{"compound": "ZnGa2SnN4", "space_group": "Pmm2, no. 25", "method": "GAM", "cell volume per atom [Å3/atom]": 13.3}